compound; symmetry; system; functional; electron affinity χ [eV]
Sr3IrO6(10-1) surface; P2_1/c; O-terminated, with O and O beneath, from the bulk band edges; r2SCAN; 4.1
Mg2ZnTe3(101) surface; Cc; Mg2ZnTe3-terminated, with Mg2ZnTe3 beneath, from the bulk band edges; r2SCAN+rVV10; 3.3
BaMg2Ti2O7(010) surface; Imm2; TiO2-terminated, with BaO beneath, from the bulk band edges; HSE06; 3.2
LaI3; Cmcm; (001) surface, ending in I over LaI, from the bulk band edges; HSE06; 4.1
stannite copper cobalt tin selenide(112) surface; -; terminated by 0.5 Se (out of 3 Se), with Cu2CoSn beneath, from the bulk band edges; HSE06; 4.2
Ge4Te3Se; P2/c; (010) surface, ending in Te over Se, from the bulk band edges; r2SCAN+rVV10; 4.2
Bi6WO12(14-50) surface; R-3; terminated by 2 Bi (out of Bi6WO4), with 2 O, 2 O, Bi4WO4 (out of Bi6WO4) and 2 O beneath, from the bulk band edges; r2SCAN; 2.1
Mg3Ta6O11(0001) surface; P-3m1; terminated by a half layer of Mg, with Mg and 3 O beneath, from the bulk band edges; r2SCAN; 2.8
Ba8Al10O5(BO3)12; P-1; (101) surface, ending in 2 Al (out of Al2O3B3) over 2 O (out of O3B), 2 O, OB (out of O3B), O3B3 (out of Al2O3B3) and O, from the bulk band edges; HSE06; 1.8
CoPdPt2O6(021) surface; Cmmm; terminated by 2 O, with O beneath, from the bulk band edges; r2SCAN+U; 5.1
Li2SeO4·H2O(20-1) surface; P2_1; terminated by 2 H (out of O2H2), with O (out of O2H2), O, LiO, LiSe, H2O (out of O2H2), 2 O, 2 O (out of O2H2) and LiSe beneath, from the bulk band edges; HSE06; 2.1
Fe4O5(001) surface; Cmcm; Fe-terminated, with O and FeO beneath, from the bulk band edges; r2SCAN+U; 4.7
MgTi11O20(010) surface; Cm; terminated by 2 O, with Ti2O2, Ti2O2, 2 O and MgTiO2 beneath, from the bulk band edges; HSE06; 3.4
MnInF3(010) surface; P-1; F-terminated, with In beneath, from the bulk band edges; r2SCAN+U+rVV10; 3.0
GdCuO2(11-20) surface; R-3m; GdCuO2-terminated, with GdCuO2 beneath, from the bulk band edges; HSE06; 0.9
MgZn2O3(010) surface; Cc; MgZnO2-terminated, with MgZnO2 beneath, from the bulk band edges; HSE06; 3.4
Mg2CdO3(10-11) surface; P-3m1; terminated by a half layer of O, with Mg, O and Mg beneath, from the bulk band edges; HSE06; 2.9
BaY2CuO5; Pnma; (100) surface, ending in YO2 over BaO, from the bulk band edges; HSE06; 1.3
PtAsP(210) surface; P2_13; P-terminated, with a half layer of Pt, As, As and As beneath, from the bulk band edges; HSE06; 4.5
ordered Mg0.5Zn0.5Te(110) surface; I-42d; Te-terminated, with MgZn beneath, from the bulk band edges; HSE06; 3.2
hexagonal strontium nickelate(10-12) surface; -; terminated by 2 O, with SrO beneath, from the bulk band edges; r2SCAN+U; 4.8
AgCuHgSiS4(001) surface; I-4; terminated by Cu (out of AgCu), with 2 S beneath, from the bulk band edges; HSE06; 4.3
C18H20CuN4O6(1-11) surface; P-1; H-terminated, with OH4 beneath, from the bulk band edges; HSE06; 2.8
Hf2Ru3Sb2(01-12) surface; R3m; terminated by a half layer of Ru, with 2 Sb beneath, from the bulk band edges; HSE06; 3.4